Calculated properties

interstitial H near the interface of amorphous Al2O3 on bixbyite In2O3(001), 2.1 Å into the bixbyite In2O3 from interface 1, bonded to 1 O at charge +1, bonded to 1 In at charge -1, Fermi level at the VBM of bixbyite In2O3, against H2 molecules; r²SCAN (remark: one site in one model; its depth differs with its charge; not checked against measurements); formation energy (charge +1) -2.03 eV
carbon (C) in Fd3̄m, no. 227, substitutional Mg, M_tot = 2 μ_B at q = 0, M_tot = 1 μ_B at q = -1; r²SCAN; mass-weighted displacement ΔQ between the charge states (0/-1) 0.32 amu^½ Å; largest displacement of an atom between the charge states (0/-1) 0.04 Å
4H-carborundum, defect pair of a vacancy on the C sublattice and Ge at the Si position, 4H polytype, charge -2, on the C site with 4 Si at 1.89 Å and the Si site with 4 C at 1.89 to 1.90 Å, atom: C with 3 Si at 1.86 to 1.88 Å and 1 Ge at 2.04 Å, 2.0 Å from the defect; HSE06 ΔSCF on r²SCAN geometries (remark: such values missed their lab check); core-level C 1s binding-energy shift (relative to the same site in the perfect crystal) -0.78 eV; core-level C 1s binding-energy shift (relative to the mean over C's sites in the perfect crystal) -0.75 eV
O vacancy near the interface of HfO2/SiO2 on Si(001) (model 2), 2.6 Å into the amorphous SiO2 from interface 1, the upper (001) face of Si against SiO2, total charge 0, reaction: Si-Si + H2O → Si-OH + H-Si; r²SCAN+rVV10 (remark: one path at one site in one model; may include a change elsewhere in the stack; not checked against measurements); forward barrier 0.95 eV; reverse barrier 3.45 eV; reaction energy (final less initial state) -2.51 eV
wurtzite gallium mononitride, defect pair of Si at the Ga position and Fe at the Ga position, defect charge +1, electron spin 5/2, point symmetry ~C1; r²SCAN on HSE06 geometries; net spin on all the Fe atoms 4.00 electrons; net spin on all the Ga atoms 0.11 electrons; net spin on all the N atoms 0.88 electrons; net spin on all the Si atoms 0.01 electrons
amorphous indium-gallium oxide (1:5 In:Ga), Ga atom (neighbours O at 1.78, 1.91 and 1.92 Å; H at 1.59 Å; nearest metal Ga at 2.97 Å; 1.59 Å from the defect) at an O vacancy holding one H (charge +1; as H on metal; the missing O was bonded to 4 Ga; nearest metals Ga at 1.9 Å, Ga at 2.2 Å, Ga at 2.3 Å, Ga at 2.5 Å and Ga at 3.3 Å); LAK on r²SCAN geometries (remark: such values missed their lab check; a learned potential made the glass); quadrupole coupling C_Q of ⁷¹Ga 29.5 MHz; field-gradient asymmetry η 0.72
initially unpassivated iridium (100) surface with fluorine adsorbed to an areal density of 20.4 atoms/nm², surface unit cell of 1.18 nm²; r²SCAN+rVV10 (remark: a rebuilt layer, which a real surface needn't reach); number of broken back bonds in the cell 16
third transition state in the aqueous cleavage of the Sn-O bond of Sn(CH3)(OH)2-OSn(OH)2CH3 (a cluster model of a tin-oxo resist) by HF2⁻ with NH4⁺, 3 further explicit waters, etchant at 1 mol/L, its parts already together, a path on which the metal first binds the new group; at this point: 2 H transfers; B3LYP-D4/C-PCM; magnitude of the imaginary frequency 1046 cm-1
beta-Ga2O3 in C2/m, Ca on Ga's site next to a vacancy of O, on the O site with 3 Ga neighbours at a mean 1.91 Å and the Ga site with 6 O neighbours at a mean 2.00 Å, net spin 0 μB at charge +1 and 1 μB at charge 0; HISS (remark: one charge is never the lowest (negative U); one vibration describes it poorly; from an extrapolated curve; such barriers missed their lab check, and real ones can be far lower); classical capture barrier from the configuration-coordinate curves (electron capture at charge +1) 0.23 eV; Marcus capture barrier (electron capture at charge +1) 0.12 eV
wurtzite aluminium nitride in P6₃mc, no. 186, defect pair of Ge at the Al position and Be at the Al position, charge +1, spin 1/2, about C1 symmetry, nucleus: Be with 3 N at 1.70 to 1.77 Å, part of the defect, 2.56 Å from the atom with the most spin; DD-PBE0 on HSE06 geometries; isotropic ⁹Be hyperfine coupling a 1.52 MHz; axial ⁹Be hyperfine coupling b (A∥ = a + 2b) -0.61 MHz; quadrupole coupling eQVzz/h of ⁹Be 1.98 MHz; net spin on the atom (in its Voronoi cell) 0.008 electrons
bare Ru(0001), ordered monolayer of the carboxylic acid C12H22O2 (R-COOH → RCOO* + ½ H2, R = undec-10-enyl), 4.54 molecules per nm², 2 per cell; optB88-vdW on rev-vdW-DF2 geometries (remark: not checked against measurements; noisy by about 0.05 eV); work function of the uncoated surface 5.32 eV
amorphous In-Ga-Zn-O (In:Ga:Zn = 2:3:1), Zn atom (bonded to 4 O; 2.49 Å from the defect) at an O vacancy holding one H (charge -1; as H on metal; the missing O was bonded to 1 In, 2 Ga and 1 Zn; nearest metals Ga at 1.6 Å, Ga at 1.8 Å, Zn at 2.5 Å, In at 2.8 Å and Ga at 3.3 Å); r²SCAN (remark: not checked against measurements; a learned potential made the glass; metals trap two of the electrons, and in HSE06 such forms are almost never as stable as charge +1; without the cell's charged background, about 0.2 eV higher per unit of positive charge; with the core hole its sign may differ); initial-state Zn 1s binding-energy shift (relative to its element's mean in the defect-free film) 0.73 eV; initial-state Zn 1s binding-energy shift (relative to the same atom without the defect) 0.56 eV
SiHC(CH₃)(NCH₃)₂* → SiC(CH₃)(NCH₃)₂* + H* on the Ni/Si-terminated NiSi(010) surface (lattice parameters b < a < c); optB88-vdW//rev-vdW-DF2 (remark: not checked against measurements; the surface itself rearranges; a pose that displaces a surface atom is lower); reaction energy (each species adsorbed separately) 0.02 eV
transition structure of the aqueous acid hydrolysis (H₃O⁺) of In-N in the In(NH₂)₂(NH₃)-NHIn(NH₂)₂(NH₃) model cluster of InN, 3 further explicit waters, etchant at 1 mol/L, hydrolysis; at this point: In-N breaks; B3LYP-D4/C-PCM; In-N distance (bond to the leaving group) 3.199 Å; magnitude of the imaginary frequency 115 cm-1
oxidation of the Si-Si bond in the silicon cluster model Si(SiH₃)(OH)₂-SiH₃ by H₂O₂ in aqueous solution, stepwise oxidative pathway, 1 M etchant, 2 added explicit waters; DLPNO-CCSD(T)/CBS//B3LYP-D4 plus ωB97M-V/SMD solvation (remark: this method missed its lab check; the change with temperature is unreliable); log10 of the Eyring rate per bond in s⁻¹ (80 °C, 1 mol/L of etchant) -2.1
hydroxylated wurtzite ZnO(0001) with a bridging OH density of 5.6 × 10¹⁴ cm⁻², N atom (in C8H24N4Ta; bonded to 2 C and Ta; N-C 1.44 to 1.46 Å, N-Ta 2.10 Å; one of 2 alike) of the adsorbed product of the step O-H* + Ta(NMe2)5 → O-Ta(NMe2)4* + HNMe2, surface concentration Γ = 0.92 nm⁻²; r²SCAN ΔSCF on r²SCAN+rVV10 geometries (remark: not checked against measurements; the slab has an unscreened polarization field; the product may have lower forms); core-level N 1s binding-energy shift (relative to N bonded to 2 C and Ta in gaseous Ta(NMe2)5, a mean over 5 such atoms) -2.63 eV; initial-state part of the N 1s shift (relative to N bonded to 2 C and Ta in gaseous Ta(NMe2)5, a mean over 5 such atoms) -1.73 eV; final-state (screening) part of the N 1s shift (relative to N bonded to 2 C and Ta in gaseous Ta(NMe2)5, a mean over 5 such atoms) -0.90 eV
amorphous HfO₂ on single-layer WSe₂, Hf atom (bonded to 7 O at 1.78 to 2.57 Å; 1.8 Å from the defect's centre; 2.4 Å into the amorphous HfO2 from the interface) at an O dangling bond (backed by one Hf) (charge -1; 1.0 Å into the amorphous HfO2 from the interface) in a stack; HSE06 ΔSCF on HSE06+D3(BJ) geometries (remark: atoms' shifts narrowly missed their lab check; one small model of the interface; the frozen core made Hf's shifts 21% too large in test molecules); core-level Hf 4f binding-energy shift (relative to the mean line inside the amorphous HfO2 without the defect) -1.55 eV
amorphous In-Ga-Zn oxide (In:Ga:Zn = 2:1:2), Ga atom (bonded to 4 O; 3.34 Å from the defect) at an O vacancy holding one H (charge -1; as H on metal; the missing O was bonded to 3 In and 1 Ga; nearest metals Ga at 1.8 Å, In at 2.2 Å, In at 2.4 Å, In at 2.5 Å and Ga at 3.4 Å); r²SCAN (remark: not checked against measurements; a learned potential made the glass; it may ionize in a larger cell; metals trap two of the electrons, and in HSE06 such forms are almost never as stable as charge +1; without the cell's charged background, about 0.2 eV higher per unit of positive charge; with the core hole its sign may differ); initial-state Ga 1s binding-energy shift (relative to its element's mean in the defect-free film) 0.16 eV; initial-state Ga 1s binding-energy shift (relative to the same atom without the defect) 0.09 eV
amorphous In-Zn oxide (In:Zn = 2:1), O atom (of those within 4 Å) whose 1s level changes most at an O vacancy (charge 0); LAK with a full core hole on r²SCAN geometries (remark: such values missed their lab check; a learned potential made the glass; some sites may ionize in a larger cell; some sites aren't minima in HSE06; some sites include a lasting rearrangement of the glass); onset of the O K-edge absorption (where the cross-section reaches 0.25 Mb, with 1 eV broadening, calibrated to ZnO's measured peak, mean over the 5 sites where it's bonded to 4 In) 531.03 eV; centroid of the O K-edge absorption (over 528 to 548 eV, with 1 eV broadening, calibrated to ZnO's measured peak, mean over 23 sites) 538.10 eV; centroid of the O K-edge absorption (over 528 to 548 eV, with 1 eV broadening, calibrated to ZnO's measured peak, lowest of 23 sites) 537.82 eV; centroid of the O K-edge absorption (over 528 to 548 eV, with 1 eV broadening, calibrated to ZnO's measured peak, highest of 23 sites) 538.60 eV; scatter (1σ) of the centroid of the O K-edge absorption (over 23 sites) 0.18 eV; centroid of the O K-edge absorption (over 528 to 548 eV, with 1 eV broadening, calibrated to ZnO's measured peak, mean over the 7 sites where it's bonded to 3 In) 538.10 eV
excess Mo atom in non-crystalline Ta₃N₅, in charge state 0, mean value across supercells; PBEsol on r²SCAN geometries (remark: not checked against measurements; a learned potential made the glass; charge or spin leaves the guest in some cells; a saddle is unconfirmed); barrier to migrate 10 Å from its lowest site 3.62 eV
α-aluminum(III) oxide in R3̄c, no. 167, defect pair of Ge at the Al position and Ca at the Al position, charge +2, spin 1, about C1 symmetry, nucleus: O with 3 Al at 1.86 to 1.94 Å, 1 O at 2.13 Å and 1 Ca at 2.15 Å, 5.82 Å from the atom with the most spin; HSE06; principal ¹⁷O hyperfine value (smallest in size) 2.42 MHz; principal ¹⁷O hyperfine value (middle in size) 2.59 MHz; principal ¹⁷O hyperfine value (largest in size) -107 MHz; core-polarization part of the isotropic ¹⁷O hyperfine coupling 30.3 MHz
a-SiO₂ surface at a coverage of 4.1 OH/nm², band of the bend of OH bonded to Si (the highest in wavenumber of 3 such; one mode per cell) at the reacting site before the step O-H* + (O)2Hf(C5H5)(NMe2)* → (O)3Hf(C5H5)* + HNMe2 (earlier: HfCp(NMe2)3 binds at O-H and loses NMe2 as HNMe2, then the grafted group loses NMe2 as HNMe2 to another O-H), 1.5 nm² supercell; PBEsol (remark: not checked against measurements; one small patch, and a learned potential made the glass); infrared intensity (per cell, field normal to the surface) 23 km/mol
C–SiCl bond scission in cyclo[C(CH₃)(SiCl)CHCHCHCH]* giving (MeCp)* + SiCl* on Si-terminated ZrSi₂(021) (lattice axes c < a < b); RPBE//rev-vdW-DF2; activation barrier from the adsorbed reactant 0.20 eV
polar orthorhombic HfO₂ (space group Pca2_1) with 9.38% of the cations replaced by Sc and 9.38% by V, fully relaxed (zero stress), one Hf₂₆Sc₃V₃O₆₄ SQS realization, single ferroelectric domain, Voigt axes 1 ∥ long lattice vector and 3 ∥ P counted from fluorite; LDA (remark: not checked against measurements; functionals disagree widely); piezoelectric constant e33 -1.33 C/m²
monoclinic diarsenic tritelluride, Pb at the As position, Wyckoff letter i, multiplicity 4, first shell of 3 Te, mean neighbour distance 2.67 Å, atoms exchanged with the pure elements; HSE06 (remark: not checked against measurements); formation energy with Fermi level in mid gap -0.61 eV; most stable charge with Fermi level in mid gap -1 e; formation energy with Fermi level at valence band top (charge -1) -0.24 eV
β-Si₃N₄(0001) (6.0 OH/nm², 6.0 NH/nm²), Al atom (bonded to 3 C, and to O of the surface) of intact adsorbed AlMe3, surface concentration Γ = 0.67 nm⁻²; PBEsol ΔSCF on r²SCAN+rVV10 geometries (remark: not checked against measurements; the surface is metastable, as it has a lower form); core-level Al 2p3/2 binding-energy shift (relative to Al bonded to 3 C in gaseous AlMe3) -1.51 eV
surface reaction CH₂NH_ads → CH₂_ads + NH_ads on NiAl(100), Al termination; harmonic transition-state theory on RPBE//rev-vdW-DF2; log10 of the forward rate constant in s⁻¹ (200 °C) -0.2; log10 of the forward rate constant in s⁻¹ (300 °C) 2.3; log10 of the forward rate constant in s⁻¹ (400 °C) 4.1; log10 of the backward rate constant in s⁻¹ (300 °C, per site at unit coverages) -2.5; log10 of the reaction probability per collision from the gas (300 °C) 0.0
amorphous In-Ga oxide (In:Ga = 1:2), O atom (bonded to 2 In and 2 Ga; 2.80 Å from the defect) at an O vacancy holding one H (charge +1; as H on metal; the missing O was bonded to 2 Ga; nearest metals Ga at 1.8 Å, Ga at 2.0 Å, Ga at 2.7 Å, In at 3.3 Å and In at 3.6 Å); LAK on r²SCAN geometries (remark: such values missed their lab check; a learned potential made the glass); quadrupole coupling C_Q of ¹⁷O -3.16 MHz
hydroxylated hexagonal La2O3(0001), with 10.0 OH per nm², F atom (bonded to 3 La of the surface) of reacted F2 (split into 2 × F (on La)), coverage 0.83 per nm²; HSE06 ΔSCF on r²SCAN+rVV10 geometries (remark: its lab check passed, but had no case like this; one of several forms of this termination; the surface is metastable, as it has a lower form; other products may be lower; a little less sure, as it converged slowly); core-level F 1s binding energy (from the vacuum level of the adsorbate-free surface, calibrated to one measured line) 687.39 eV
Y₂Si₂O₇ glass, one N2 molecule, at one cell's bottleneck, in a ring of 4 Y, 2 Si and 6 O atoms, centred 1.15 Å from the nearest atom of the undisturbed glass, closest contact N to O 2.32 Å; r²SCAN on r²SCAN+rVV10 geometries (remark: not checked against measurements; a learned potential made the glass; bonds of the glass change; a lower path may be missing); barrier to permeation (highest point of the easiest path through the glass, relative to the free gas) 3.56 eV; barrier to diffusion (highest point of the easiest path through the glass, relative to the lowest site) 2.74 eV
niobium disilicide (NbSi₂) in P6₂22, no. 180, Ti at the Si position; r²SCAN (remark: not checked against measurements); solution energy (against bulk Ti and bulk Si) 0.94 eV
Ga_Si near the interface of the Si₃N₄-capped polar faces of Al₀.₂₅Ga₀.₇₅N, 2.8 Å into the amorphous Si3N4 from interface 2, the N face, (000-1), of Al0.25Ga0.75N against Si3N4, at a site bonded to 4 N; HSE06 (remark: one site in one model; involves a charge at which the stack's own anions bond to each other; not converged with the cell's size; this method missed its lab check); transition level above valence band of Al0.25Ga0.75N (+1/-1) 1.84 eV; transition level below conduction band of Al0.25Ga0.75N (+1/-1) 1.88 eV; transition level above valence band of amorphous Si3N4 (+1/-1) 1.24 eV; transition level below conduction band of amorphous Si3N4 (+1/-1) 3.21 eV